First-principles data

CdTe2Zn (P-4m2), (001) plane strained biaxially by +2.4% by DFT (r2SCAN) => V/N 32 Å^3/atom
LiInO2 (I41/amd), +3% biaxial strain in the (001) plane by PBEsol+D3(BJ) => strain energy per atom 15.02 meV per atom, average in-plane stress (tensile positive) 6.742 GPa